DFT results

r²SCAN+rVV10 predicts that the reaction ZnCl2* → ZnCl2(g) at the added Zn atom (originally bonded to 5 F) on ZnF2(110) with one added ZnF2 unit (1.65 nm² cell) (remark: not checked against measurements) has an energy required for desorption of the etch product of 1.98 eV.

ωB97M-V//ωB97X-D3(BJ) gives the gas-phase dissociative ionization e⁻ + AlH(OSiMe3) → AlH + OSiMe3⁺ (rearranged) + 2 e⁻ (remark: not checked against measurements) a thermochemical reaction threshold ΔE(0 K) of 10.05 eV.

rev-vdW-DF2//r²SCAN+rVV10 gives Ta(NtBu)(NEt2)3 adsorbed on Ge(100)-(2×1), with one Cl on each dimer atom (adsorbed as the whole molecule, 0.39 per square nanometre) (remark: not checked against measurements; the gap nearly closes, so it's sensitive to the cell and method) an adsorption energy, defined as E(adsorbate/surface) − E(surface) − E(free adsorbate) of -0.72 eV.

ωB97X-D3(BJ) gives gaseous Ti(allyl)Cl3 (name: (allyl)trichlorotitanium) a shortest distance from the central titanium atom to a ligand carbon atom of 2.147 angstrom, a maximum centre-to-ligand Ti–C distance of 2.438 angstrom, a shortest distance from the central titanium atom to a ligand chlorine atom of 2.197 angstrom, a maximum centre-to-ligand Ti–Cl distance of 2.210 angstrom, a θ_min(Cl–Ti–Cl) of 103 ° and a max. bond angle Cl-Ti-Cl of 117 °.